* ruthenium (Ru) (P63/mmc), (0001) cleavage through a layer of substitutional Ta on Ru sites, 3.95 Ta per nm² or 1 per 4 primitive cells of the plane, neutral cell, cut between atomic planes 2.13 Å apart: RPBE on rescaled r2SCAN geometries (remark: the same calculation in r2SCAN missed its lab check) E_seg per Ta atom (bulk → relaxed cleavage surface, negative values weaken cohesion) -0.02 eV, change in relaxed work of separation ΔW_sep/W_sep,0 relative to the pure crystal -0.3 %
* molybdenum disilicide (MoSi2) (I4/mmm), (001) cleavage through a layer of substitutional Ta on Mo sites, C11b structure, 2.44 Ta per nm² or 1 per 4 primitive cells of the plane, neutral cell, cut between atomic planes 1.33 Å apart, with Si outermost on both sides: r2SCAN+rVV10 on r2SCAN geometries (remark: not checked against measurements) E_seg per Ta atom (bulk → relaxed cleavage surface, negative values weaken cohesion) -0.32 eV, change in relaxed work of separation ΔW_sep/W_sep,0 relative to the pure crystal -2.2 %, relaxed cleavage energy (sum over both faces) 5.35 J/m²